## H<sub>3</sub>PO<sub>4</sub>-induced Ga–O cleavage of Ga(OH)<sub>2</sub>(H<sub>2</sub>O)–OSn(OH)<sub>3</sub> in the aqueous phase (cluster representing an oxide of In, Ga, Zn or Sn, such as IGZO or ITO), 3 additional explicit H₂O, etchant at 1 mol L⁻¹, path starting with binding of the new group at the metal center
PBE0-D3(BJ)/SMD//B3LYP-D4 results
remark: this method missed its lab check; no saddle was found, so a constrained structure stands in for it; includes the metal's uptake of water; the metal may hold too few waters; forms with a further bridge, which can be much lower, were left out
ΔG<sub>TS2</sub> relative to the free reactants (Ga-O breaking, T = 25 °C): -52.6 kJ mol⁻¹

## clean Si(100)-p(2×2) with buckled dimers, surface Si atom (bonded to 3 Si, and to Nb of the adsorbate; 0.3 Å below the adsorbate-free surface's top heavy atom; one of 2 alike) beside reacted NbCl5 (split into Cl2Nb (on Si) and 3 × Cl (on Si)), adsorbate coverage of 0.85 per nm²
r²SCAN ΔSCF on r²SCAN+rVV10 geometries results
remark: its lab check passed, but had no case like this; other products may be lower
Si 2p3/2 binding energy (referenced to the vacuum level of the adsorbate-free surface, calibrated to one measured line): 103.86 eV
Si 2p3/2 relative binding energy (substrate line set to zero): -0.38 eV
initial-state component of the Si 2p3/2 binding energy shift with respect to the substrate line: -0.29 eV
final-state (screening) contribution to the Si 2p3/2 binding energy shift from the substrate line: -0.09 eV

## pristine wurtzite ZnO(10-10), reaction Zn* + Htfac(g) → Zn(tfac)* + H* (on O) (tfac = trifluoroacetylacetonate) at a top Zn atom (originally bonded to 3 O), surface area of 1.34 nm² per cell
HSE06-D3(BJ)//r²SCAN+rVV10 results
remark: not checked against measurements
ΔE<sub>rxn</sub> for the ligand-uptake step: -2.36 eV

## NH<sub>3</sub>* + Cl* → NH<sub>2</sub>* + HCl* step on the (321) surface of Mo
harmonic transition-state theory on RPBE//rev-vdW-DF2 results
remark: the barrier may be too low, as DFT didn't follow the whole path
log10 of the forward rate constant in s⁻¹ at 200 °C, per site at unit coverages: -11.1
log10 of the forward rate constant in s⁻¹ at 300 °C, per site at unit coverages: -7.0
log10 of the forward rate constant in s⁻¹ at 400 °C, per site at unit coverages: -4.0
log10 of the reverse rate constant in s⁻¹ at 300 °C, per site at unit coverages: 5.7

## polar orthorhombic (Pca21) Hf0.5Zr0.5O2 with Si on 9.38% of the cation sites, stress-free, one quasi-random Zr15Hf14Si3O64 cell
r²SCAN+rVV10 results
Q<sub>Bader</sub>(Si), mean: 3.30 e
Q<sub>Bader</sub>(Hf), mean: 2.73 e
Q<sub>Bader</sub>(Zr), mean: 2.69 e
Q<sub>Bader</sub>(O), mean: -1.38 e

## Al<sub>7</sub>ScN<sub>8</sub> (Cm), ruthenium incorporated on the aluminum sublattice, ordered compound, not a random alloy, Wyckoff site 2a, 4 × N at d<sub>avg</sub> = 1.91 Å
DD-RSH-CAM results
remark: the carriers may be the host's own; a charge may not be stable
highest stable defect charge state: 3 e

## Al(CH3)Br2 adsorbed on Al/Sc-terminated Al3Sc(111)
r²SCAN+rVV10//rev-vdW-DF2 results
remark: the same calculation in rev-vdW-DF2 missed its lab check on binding energies; some starts fell apart, so it may be short-lived
ΔG<sub>ads</sub> (harmonic approximation, 200 °C, 10 Pa): -0.67 eV
ΔG<sub>ads</sub> (harmonic approximation, 300 °C, 10 Pa): -0.41 eV
ΔG<sub>ads</sub> (harmonic approximation, 400 °C, 10 Pa): -0.16 eV

## AlNi (Pm-3m), [110] compression with full transverse and shear relaxation
r²SCAN results
change in volume when compressed to 0.8% strain: -0.3 %
change in volume when compressed to 2% strain: -0.8 %
change in volume when compressed to 4% strain: -1.3 %
change in volume when compressed to 6% strain: -1.7 %
change in volume when compressed to 8% strain: -1.9 %
change in volume when compressed to 10% strain: -1.9 %